transition-state theory on optB88-vdW//r2SCAN+rVV10 (no better than guessing on published processes) gives the initial uptake of bis(ethylcyclopentadienyl)ruthenium after the inhibitor butylphosphonic acid (100 Pa; a layer with a one-molecule gap in each cell wherever it stays) on bare Ru(0001) versus amorphous Ta2O5 with 4.7 OH per nm² (precursor at 10 Pa) (remark: r2SCAN+rVV10 missed its lab check on sticking probabilities; first steps on ideal surfaces, not a film's selectivity; one patch of a glass that a learned potential made; the slab has a lower form; this approach missed its lab check on selectivity; uptake on Ru(0001) is rough; uptake on Ta2O5 is rough) a log10 of the uptake rate ratio of Ru(0001) to Ta$_{2}$O$_{5}$ at 150 °C of 0.5 and a log10 of the uptake rate ratio of Ru(0001) to Ta$_{2}$O$_{5}$ at 250 °C of -0.6.